DFT results

We ran DFT (r2SCAN) on hexagonal ordered Sc0.5Al0.5N (space group P-6m2) and found that its theoretical Eg^dir is 2.342 eV. We ran GLLB-SC on trigonal ordered Rb0.5Li0.5Te0.25Se0.75 (space group P3m1) (pressurized to 0.5 GPa) and found that its theoretical Eg^dir is 1.794 eV. We ran HSEsol on trigonal ordered In0.5Ga0.5Se (space group P3m1) and found that its theoretical Eg^dir is 1.042 eV. We ran GW (G₀W₀@PBE) on monoclinic KCuH2O2 (space group Pm) and found that its theoretical Eg^dir is 2.123 eV.